Calculated properties

PBEsol ΔSCF on r2SCAN+rVV10 geometries gives a surface Ge atom (bonded to 3 Ge, and to Cl of the adsorbate; 0.6 Å below the adsorbate-free surface's top heavy atom) beside intact adsorbed HfCl4 on bare Ge(100), with buckled dimers (p(2×2)) (coverage 0.78 per nm²) (remark: its lab check passed, but had no case like this; a 3p hole stands in for the 3d one) a Ge 3d5/2 BE (vs. E_vac of the adsorbate-free surface, one-point calibration to experiment) of 34.21 eV and a Ge 3d5/2 BE shift from the substrate signal of 0.39 eV.
r2SCAN ΔSCF on r2SCAN+rVV10 geometries predicts that a surface Ge atom (bonded to H and 2 Ge, and to Ga of the adsorbate; 0.2 Å above the adsorbate-free surface's top heavy atom) beside reacted GaMe3 (split into C2H6Ga (on Ge) and CH3 (on Si)) on H-terminated Si₀.₅Ge₀.₅(100)-(2×1) (one H per dimer atom) (coverage 0.82 per nm²) (remark: its lab check passed, but had no case like this; one random arrangement of the alloy; a 3p hole stands in for the 3d one; other products may be lower) has a Ge 3d5/2 BE (vs. E_vac of the adsorbate-free surface, one-point calibration to experiment) of 33.64 eV, a Ge 3d5/2 BE shift from the substrate signal of 0.01 eV, a Ge 3d5/2 initial-state shift vs. the substrate line of -0.19 eV and a final-state component of the Ge 3d5/2 CLS (referenced to the substrate line) of 0.20 eV.